First-principles data

formula  symmetry  case  functional  remark  formation energy with Fermi level in mid gap [eV]  most stable charge with Fermi level in mid gap [e]  formation energy with Fermi level at valence band top (charge -1) [eV]
Aurivillius-phase SrBi2Ta2O9  Cmc21  Cd on Bi's site, with the pure elements as reservoirs  HSE06  not checked against measurements  1.03  -1  2.92